Simulation summary

Formula, Space group, Functional, Mean atomic volume [Å³/atom]
Nb2Ru, Fmmm, r²SCAN, 17